Ba3Mg2As4 (C2/m) was studied in PET-MAD-S 1.6 (machine-learned potential), where its mean atomic volume equals 30 Å3/atom.